Within SCAN, ZrPb2O6 [C222] (remark: doubtful) is found to have a direction-averaged hole mass m_h (harmonic mean) of 7.180 m₀. Within PET-OMat-S (machine-learned potential), monoclinic Ca1 Mn4 Si4 Ti1 [C2/m] is found to have a ΔE_f of -0.43 eV per atom. trigonal Ge1 Mg4 O8 Si1 [P3m1] was studied in rigid-ion Morse (force field) (remark: without LO-TO splitting), where its top zone-centre optical mode equals 887 1/cm. monoclinic Al1 Ga3 In1 N5 [Cm] was studied in PET-OMat-S (machine-learned potential), where its ΔE_f equals -0.15 eV per atom.